We ran LDA on Pt2SnS2Te2Se2 (Cm, #8) (remark: doubtful: it includes the strain energy of another functional's geometry) and found that its alloy formation enthalpy from the C2/m parent compounds SnPt2S2Se4 and SnPt2S2Te4 is 12.13 meV atom⁻¹.